At the r2SCAN+rVV10 with HSE06 band edges level, the point defect Sb_W in tungstenite (tungsten(IV) sulfide) in P63/mmc, #194 (growth conditions giving the lowest defect formation energy) (remark: further charges may be stable) shows a formation energy with the Fermi level at midgap of 3.45 eV.
At the r2SCAN level, the AlGaSb2(001)–RhBi2 interface shows an interfacial energy of 0.66 J/m2.
At the HSE06 level, the point defect Ag_Sb in AgGeSbO5 in C2/c, #15 (remark: further charges may be stable) shows an ε(0/−1) − E_v of 1.03 eV and an E_c − ε(0/−1) of 1.08 eV.
At the r2SCAN+rVV10 level, iridium-193 Mössbauer spectra of BaIrAs in P213, #198 shows a quadrupolar splitting for Ir of 4.48 mm/s, a zz component of the Ir electric-field-gradient tensor in its principal axis system of 29.1 ×10²¹ V/m² and a quadrupole asymmetry parameter for iridium of 0.00.